First-principles data

crystal; space group; case; functional; result
Tb₂AuAl₆Si₄; R3̄m, #166; -; r2SCAN; "ε″ (interband, 0.5 eV) 18; ε″ (interband, 0.75 eV) 20; ε″ (interband, 1 eV) 15; ε″ (interband, 1.25 eV) 13; ε″ (interband, 1.5 eV) 17; ε″ (interband, 2 eV) 21"
Ba₂AgSb; Fm3̄m, #225; -; r2SCAN+rVV10; "n(Sb 5p) per atom summed over filled states 4.8; occupied Sb 5p band center relative to the valence band maximum -1.69 eV"
In₁₄BiSb; Amm2, #38; antimony-121 Mössbauer spectra; r2SCAN; "Sb Mössbauer shift δ (w.r.t. InSb) -2.47 mm/s; electric quadrupole interaction parameter eQV_zz for antimony -4.92 mm/s; Sb-site Vzz 11.2 ×10²¹ V/m²; Sb-site field-gradient asymmetry parameter 0.43"
PbCu2(SeO3)3; P-1; -; r2SCAN; total magnetic moment per atom 0.0 Bohr magnetons per atom